Within optB86b-vdW, monoclinic CuInSb (P21/m) is found to have a calculated VBM–CBM gap of 0.00 eV.
Within GGA-PBEsol, tetragonal AlMnV (I4mm) is found to have a lowest zone-center optical phonon frequency (negative if imaginary) of 211.6 1/cm.
D03 Mg3Y was studied in LDA (remark: doubtful: the k-mesh, or the interpolation on it, may be too coarse), where its electronic density of states near the Fermi level (within about 0.2 eV) equals 0.459 states/eV per atom and its average vF equals 6.307 10⁵ m/s.
Within GGA-PBEsol, orthorhombic N3PZn2 (Cmc21) (-2% axial strain in the [100] direction) is found to have a lowest zone-center optical phonon frequency (negative if imaginary) of 127.3 1/cm, an ε∞ (isotropic average) of 5.464 and a long-wavelength refractive index n∞ averaged over polarisation directions of 2.337.
Within GGA-PBEsol, HfPt3Zr4N2 (Fmmm) is found to have an average volume per atom of 16.3 Å^3/atom.
Within r²SCAN, MgYPdSi2 (F222) is found to have an average volume per atom of 17.8 Å^3/atom.
orthorhombic Hf2MgPt2 (Immm) was studied in r²SCAN (remark: doubtful: two programs disagree under PBEsol), where its cell length c equals 7.713 Å.
Within r²SCAN, rhombohedral AlBiO3 is found to have a Voigt–Reuss–Hill shear modulus of 77.54 GPa, an E_Hill of 196.2 GPa, an elastic stiffness coefficient c11 of 318.0 GPa, an elastic stiffness coefficient c12 of 115.6 GPa and an elastic stiffness coefficient c13 of 41.93 GPa.
Within LDA, monoclinic La3NOS2 (C2/m) (+2.25% shear, axes [100] and [010]) is found to have a calculated smallest valence-to-conduction band gap at the same k-point of 1.854 eV.
Within PET-MAD-S 1.6 (machine-learned potential), tetragonal BrFr2I4P (I4mm) is found to have a ΘD (elastic) of 100.5 K.
wolframite-type scandium orthotantalate (+1.5% (010) biaxial strain) was studied in HSE06+BSE, where its exciton binding energy (lowest direct state) equals 0.594 eV and its real part of the complex refractive index at 589 nm with excitonic effects equals 2.267.
Within r²SCAN, rhombohedral ordered GaP0.2As0.2Sb0.6 (R3m) (+1% axial strain in the [11-20] direction) is found to have a cell length c of 51.14 Å, a mass per unit volume of 5.237 g/cm³, a mean distance to the closest neighbouring atom of 2.506 Å, a shortest Ga–neighbor distance in the first coordination shell of 2.361 Å, a longest Ga–neighbour distance in the first coordination sphere of 2.661 Å and an average transverse strain of -0.261 %.